## Hg3TeSe2 [Pm]
DFT (r2SCAN) results
volume: 31.6 Å³ per atom

## Ni$_4$Au$_2$Cu$_2$Ag [Cm]
EAM (force field) results
volume: 13.3 Å³ per atom